First-principles data

a-SiO2 surface at a coverage of 4.1 OH/nm², band of the O-H stretch of hydrogen-bonded OH bonded to Si (the lower in wavenumber of 2 such; one mode per cell) at the reacting site before the step O-H* + O-Hf(OH)3* → (O)2Hf(OH)2* + H2O (earlier: HfCl4 binds at O-H and loses Cl as HCl, then H2O replaces the grafted group's Cl with OH, releasing HCl (three times)), supercell cross-section 1.5 nm²
functional: PBEsol
remark: not checked against measurements; one small patch, and a learned potential made the glass
infrared intensity (per cell, field normal to the surface): 600 km/mol